{"compound": "Sc4As3N", "space_group": "Pm-3m", "method": "PBEsol", "remark": "doubtful: the cell and its end members may not have kept one structure", "enthalpy of mixing ΔH_mix from the Fm-3m end members ScN and ScAs [meV/atom]": 354.6}